DFT results

DFT-PBEsol gives a random distribution of Zr on the Si sublattice of ZrSi2 (zirconium silicide) (Cmcm) (5.9 per 100 lattice sites, or 9% of the Si sites) (remark: the lattice partly rebuilt itself on relaxing) a shortest distance from Zr to the nearest Zr of 2.74 Å, a shortest distance from Zr to the nearest Si of 2.49 Å and a shortest distance from Si to the nearest Si of 2.33 Å. DFT-PBEsol gives Al lattice sites left vacant at random in Al3Zr intermetallic (I4/mmm) (D023 structure, 2.9 per 100 lattice sites, or 4% of the Al sites) a shortest distance from Zr to the nearest Zr of 3.90 Å, a shortest distance from Zr to the nearest Al of 2.77 Å and a shortest distance from Al to the nearest Al of 2.77 Å. DFT-PBEsol gives a random distribution of Si on the Zr sublattice of ZrSi (zirconium silicide) (Cmcm) (6.2 per 100 lattice sites, or 12% of the Zr sites) (remark: many defects may have changed form on relaxing; not fully relaxed) a shortest distance from Zr to the nearest Zr of 3.25 Å, a shortest distance from Zr to the nearest Si of 2.65 Å and a shortest distance from Si to the nearest Si of 2.27 Å.